Simulation summary

ordered NiGe0.5Si0.5 (010) surface (P21/m), 5.0 Å thick / PBEsol / mean nearest-neighbour (NN) spacing: 2.260 Å / slab thickness between the outermost nuclei: 3.400 Å / shortest interatomic distance: 2.231 Å
FeB4 (iron tetraboride) (Pnnm), (010) surface, 7.9 Å thick / PBEsol (remark: doubtful) / mean nearest-neighbour (NN) spacing: 1.739 Å / slab thickness between the outermost nuclei: 7.307 Å / shortest interatomic distance: 1.627 Å
Cl2Hg3O2 (001) surface (P21/c), 6.4 Å thick / PBE (remark: doubtful: the cells may differ in a second way, such as a distortion that only some of them made, so their differences needn't come from the stated change) / mean nearest-neighbour (NN) spacing: 2.093 Å / slab thickness between the outermost nuclei: 8.847 Å / shortest interatomic distance: 1.986 Å
AgAs4Co (010) surface (P21/c), 6.0 Å thick / PBE / mean nearest-neighbour (NN) spacing: 2.331 Å / slab thickness between the outermost nuclei: 3.994 Å / shortest interatomic distance: 2.299 Å
IrCoSi2 (P21), (001) surface, 4.6 Å film / PBEsol / mean nearest-neighbour (NN) spacing: 2.312 Å / slab thickness between the outermost nuclei: 2.846 Å / shortest interatomic distance: 2.266 Å
CsCl-type iron rhodium (110) surface, 8.4 Å thick / PBEsol / mean nearest-neighbour (NN) spacing: 2.529 Å / slab thickness between the outermost nuclei: 6.396 Å / shortest interatomic distance: 2.486 Å
monoclinic lithium sulfate (100) surface, 8.1 Å thick / PBE / mean nearest-neighbour (NN) spacing: 1.614 Å / slab thickness between the outermost nuclei: 6.485 Å / shortest interatomic distance: 1.475 Å
Ni2MnIn (Fm-3m), (110) surface, 6.3 Å film / PBEsol / mean nearest-neighbour (NN) spacing: 2.499 Å / slab thickness between the outermost nuclei: 4.778 Å / shortest interatomic distance: 2.430 Å
CoTe2Zn (10-10) surface (P-3m1), 3.6 Å thick / PBEsol / mean nearest-neighbour (NN) spacing: 2.556 Å / slab thickness between the outermost nuclei: 2.537 Å / shortest interatomic distance: 2.549 Å
In2Zn (101) surface (I4/mcm), 4.2 Å thick / PBEsol / mean nearest-neighbour (NN) spacing: 2.769 Å / slab thickness between the outermost nuclei: 3.041 Å / shortest interatomic distance: 2.620 Å
CuAl (R-3m), (11-20) surface, 8.2 Å film / r²SCAN / mean nearest-neighbour (NN) spacing: 2.541 Å / slab thickness between the outermost nuclei: 6.997 Å / shortest interatomic distance: 2.454 Å
AlAs2B (11-20) surface (R3m), 3.7 Å thick / PBE / mean nearest-neighbour (NN) spacing: 2.110 Å / slab thickness between the outermost nuclei: 2.687 Å / shortest interatomic distance: 1.988 Å
LuF3 (P-3m1), (10-10) surface, 16.5 Å film / PBEsol / mean nearest-neighbour (NN) spacing: 2.152 Å / slab thickness between the outermost nuclei: 15.36 Å / shortest interatomic distance: 2.095 Å
S3TeVW (Pmn21), nanosheet, thickness 1 layer / PBE+D3(BJ) / mean nearest-neighbour (NN) spacing: 2.423 Å / out-of-plane distance between the outermost atoms: 3.418 Å / length of lattice vector a: 3.257 Å / unit-cell parameter b: 5.611 Å
ZrGe (zirconium monogermanide) (Pnma), (100) surface, 3.5 Å thick / PBE / mean nearest-neighbour (NN) spacing: 2.673 Å / slab thickness between the outermost nuclei: 1.893 Å / shortest interatomic distance: 2.673 Å
MgV2O6 (magnesium metavanadate) (C2/m), (010) surface, 5.2 Å thick / PBEsol / mean nearest-neighbour (NN) spacing: 1.722 Å / slab thickness between the outermost nuclei: 5.056 Å / shortest interatomic distance: 1.633 Å
NiCu3 (C2/m), (010) surface, 5.0 Å film / PBEsol / mean nearest-neighbour (NN) spacing: 2.403 Å / slab thickness between the outermost nuclei: 3.616 Å / shortest interatomic distance: 2.358 Å
ThCr2Si2-type As2BaRu2 (101) surface, 4.0 Å thick / PBE / mean nearest-neighbour (NN) spacing: 2.621 Å / slab thickness between the outermost nuclei: 2.949 Å / shortest interatomic distance: 2.371 Å
Cd4HgS5 (I-4m2), (100) surface, 4.2 Å film / PBE / mean nearest-neighbour (NN) spacing: 2.485 Å / slab thickness between the outermost nuclei: 2.586 Å / shortest interatomic distance: 2.480 Å
IrRu3 (100) surface (Imm2), 5.4 Å thick / PBEsol / mean nearest-neighbour (NN) spacing: 2.534 Å / slab thickness between the outermost nuclei: 3.843 Å / shortest interatomic distance: 2.514 Å
Cu2Si2Th (100) surface (I4/mmm), 8.2 Å thick / r²SCAN / mean nearest-neighbour (NN) spacing: 2.492 Å / slab thickness between the outermost nuclei: 6.289 Å / shortest interatomic distance: 2.329 Å
SbI3 (antimony triiodide), nanosheet / PBEsol / mean nearest-neighbour (NN) spacing: 3.012 Å / out-of-plane distance between the outermost atoms: 3.538 Å / length of lattice vector a: 7.431 Å / mean bond length at the Sb site for 6-fold coordination: 3.012 Å
Nb2S5 (100) surface (C2), 15.6 Å thick / PBE / mean nearest-neighbour (NN) spacing: 2.288 Å / slab thickness between the outermost nuclei: 14.28 Å / shortest interatomic distance: 2.168 Å
ordered Sc0.6Al0.4N (110) surface (I4/mmm), 8.7 Å thick / PBEsol / mean nearest-neighbour (NN) spacing: 2.068 Å / slab thickness between the outermost nuclei: 6.584 Å / shortest interatomic distance: 1.980 Å
inverse Heusler CoMn2Si (110) surface (F-43m), 6.0 Å thick / PBE (remark: doubtful) / mean nearest-neighbour (NN) spacing: 2.386 Å / slab thickness between the outermost nuclei: 4.293 Å / shortest interatomic distance: 2.332 Å
Ti (titanium), film, in (11-20) orientation,, approx. thickness 9 Å, Al instead of the outermost Ti / PBE / mean nearest-neighbour (NN) spacing: 2.794 Å / out-of-plane distance between the outermost atoms: 7.244 Å / substituent–host NN distance in the slab: 2.779 Å
ordered Ga0.5Al0.5P0.5Sb0.5 (11-20) surface (R3m), 8.2 Å thick / PBEsol / mean nearest-neighbour (NN) spacing: 2.428 Å / slab thickness between the outermost nuclei: 7.288 Å / shortest interatomic distance: 2.341 Å
Al4CoRh (11-20) surface (R-3m), 8.1 Å thick / PBE / mean nearest-neighbour (NN) spacing: 2.414 Å / slab thickness between the outermost nuclei: 6.184 Å / shortest interatomic distance: 2.363 Å
ordered Ta0.5Nb0.5Sn2Se6, nanosheet / PBEsol / mean nearest-neighbour (NN) spacing: 2.625 Å / out-of-plane distance between the outermost atoms: 3.258 Å / length of lattice vector a: 7.330 Å / unit-cell parameter b: 10.24 Å / mean bond length at the Nb site for 6-fold coordination: 2.602 Å / mean bond length at the Ta site for 6-fold coordination: 2.590 Å
BaAl2Te4 (I422), (100) surface, 8.5 Å film / PBEsol / mean nearest-neighbour (NN) spacing: 2.754 Å / slab thickness between the outermost nuclei: 7.228 Å / shortest interatomic distance: 2.621 Å
Ni2AlSb (Pmm2), (110) surface, 7.2 Å film / PBE / mean nearest-neighbour (NN) spacing: 2.447 Å / slab thickness between the outermost nuclei: 5.215 Å / shortest interatomic distance: 2.359 Å
ordered Ga0.5Al0.5Sb (11-20) surface (R3m), 4.4 Å thick / PBE / mean nearest-neighbour (NN) spacing: 2.643 Å / slab thickness between the outermost nuclei: 2.795 Å / shortest interatomic distance: 2.640 Å